First-principles data

| compound | space group | method | remark | result |
|---|---|---|---|---|
| trigonal ordered Si0.125Ge0.875 | P3m1 | r2SCAN | without LO-TO splitting | top zone-centre optical mode 401 1/cm |
| LaCoH6 | R-3m | PBEsol | - | volume per atom 8.0 Å3/atom |
| rhombohedral Sc2Pd3Sn2 | R3m | r2SCAN | - | phonon-limited in-plane resistivity ρ_ab at room temperature 62.43 μΩ·cm; ρ_ph(300 K) along c 71.04 μΩ·cm; electron-phonon coupling constant λ 0.706; electron MFP at room temperature 2.740 nm |
| tetragonal ordered In0.2Ga0.8P0.4Sb0.6 | I-4m2 | MACE-MPA-0 (machine-learned potential) | - | ΔE_f -0.20 eV/atom |